Calculated properties

At the DFT (PBEsol) level, ordered Mo₀.₂₅W₀.₇₅O₃ (space group Pm) (+0.8% biaxial strain parallel to (001)) (remark: without LO-TO splitting) shows a maximum zone-center phonon frequency (no LO-TO splitting) of 1018 1/cm.